Formula & Space group & System & Method & Remark & Substitution energy E$_{sub}$ [eV] \\
\hline
MgZnO2 & R-3m & Ga substituting for Zn, under +1% of biaxial strain in the (0001) plane ({111} on the underlying cubic axes), 1 in 7 & PBE & - & 1.09 \\
ZnS & #160 & Ga$_{\mathrm{Zn}}$ center (site 3 of 4), on 1 of 16 sublattice sites & PBE & doubtful: it includes the strain energy of another functional's geometry & 1.40 \\
LaCl$_3$ & #147 & Se$_{\mathrm{Cl}}$ center, on 1 of 18 sublattice sites & PBE & - & 2.87 \\
RuPtAl$_2$ & #225 & Au$_{\mathrm{Pt}}$ center, on 1 of 8 sublattice sites & r2SCAN & - & 2.25 \\
TaNbO$_5$ & #6 & Mo$_{\mathrm{Ta}}$ center, on 1 of 4 sublattice sites & PW91 & doubtful: it includes the strain energy of another functional's geometry & 3.65 \\
HgP$_4$ & #14 & S$_{\mathrm{P}}$ center (next to 2 P), on 1 of 24 sublattice sites & PBEsol+D3(BJ) & doubtful: it includes the strain energy of another functional's geometry & 0.17 \\
PbSe & #63 & Sb$_{\mathrm{Se}}$ center, on 1 of 12 sublattice sites & LAK & doubtful: it includes the strain energy of another functional's geometry & 2.44 \\
orthorhombic OsB$_2$ & #59 & Mo$_{\mathrm{Os}}$ center, on 1 of 8 sublattice sites & PBE & doubtful: it includes the strain energy of another functional's geometry & -0.85 \\
NbSi$_3$C$_4$ & #156 & Ga$_{\mathrm{Nb}}$ center, on 1 of 4 sublattice sites & PBEsol & - & 0.03 \\
GaAl$_2$P$_3$ & #44 & As$_{\mathrm{P}}$ center (next to 2 Al and 2 Ga), on 1 of 15 sublattice sites & revPBE+D3(BJ) & doubtful: it includes the strain energy of another functional's geometry & 0.30 \\
rock salt PbTe & #225 & Br$_{\mathrm{Te}}$ center, on 1 of 16 sublattice sites & SevenNet-l3i5 (machine-learned potential) & - & -0.66 \\
fcc Ag & - & Pd$_{\mathrm{Ag}}$ center, on 1 of 27 sublattice sites & PBE+rVV10L & doubtful: it includes the strain energy of another functional's geometry & -0.15 \\
NaLiAl$_2$O$_4$ & #12 & Ag$_{\mathrm{Na}}$ center, on 1 of 4 sublattice sites & SevenNet-l3i5 (machine-learned potential) & - & 3.62 \\
HfGe2SiO8 & Pmmm & In substituting for Ge (site 1 of 2), 1 in 6 & LDA & doubtful: it includes the strain energy of another functional's geometry & 2.25 \\
InGa$_3$Al$_2$N$_6$ & #115 & Pb$_{\mathrm{In}}$ center, on 1 of 4 sublattice sites & r2SCAN & doubtful: it includes the strain energy of another functional's geometry & 2.75 \\
calcite-type GaBO$_3$ & - & Si$_{\mathrm{Ga}}$ center, on 1 of 8 sublattice sites & r2SCAN & - & 1.78 \\